[r2SCAN+U] NaGaCr2O4 in P21/m: volume = 11.8 Å³/atom
[rev-vdW-DF2] Sc2CrCo3 in P63/mmc: magnetic moment = 0.00 μB/atom
[r2SCAN+rVV10] Cu2Hg2SnO5 in P1: density = 9.23 g/cm³, energy above competing phases = 52 meV/atom, cohesive energy = 3.69 eV/atom, states at Fermi level = 0.04 per eV per atom
[r2SCAN] Ba2TaO5 in P1: magnetic moment = 0.00 μB/atom
[r2SCAN+rVV10] IrTaO5 in P21/c: density = 9.58 g/cm³, energy above competing phases = 72 meV/atom, cohesive energy = 6.23 eV/atom, states at Fermi level = 0.33 per eV per atom
[r2SCAN] Sc2TiN3 in I4/mmm: density = 4.67 g/cm³, energy above competing phases = 22 meV/atom, cohesive energy = 6.60 eV/atom, states at Fermi level = 0.23 per eV per atom
[r2SCAN] GeNbO4 in P1, no spin: volume = 13.1 Å³/atom
[r2SCAN] Ca3AsP in Pnma: shear modulus = 32 GPa, Young's modulus = 78 GPa
[PBEsol+DMFT at 600 K with a fixed double counting] kotulskite (palladium monotelluride) in P63/mmc: magnetic ions' share of the states at the poorer edge of the gap by DMFT, taken as 0 if there is no gap or a wide band sets it = 0.00 %
[r2SCAN] Fe6Al5Ge in P2/m: formation energy = -0.15 eV/atom
[r2SCAN+U] MgMo2O4 in Fd-3m: bulk modulus = 158 GPa
[r2SCAN+U] Mo3O8 in P21/c: magnetic moment = 0.00 μB/atom
[r2SCAN] Ga7B3 in R-3: calculated band gap = 0.00 eV
[r2SCAN+rVV10] Cu3SF in P21: volume = 13.5 Å³/atom
[r2SCAN+rVV10] GaMoSbSe5 in P3: formation energy = -0.54 eV/atom
[HSE06+D3] S in R-3: magnetic moment = 0.00 μB/atom